Computed values

Compound  Method  Remark  Dissociation energy at 0 K [eV]
the gas-phase dissociation FeBr⁻ → Fe⁻ + Br  ωB97M-V//ωB97X-D3(BJ)  not checked against measurements; unsure, as CCSD(T) disagrees; includes a large, rough spin-orbit shift  4.37